Computed values

YMgAl1−xInx (x = 0.762) (P-62m), random solid solution | DFT (r2SCAN) | heat of formation -0.5 eV/atom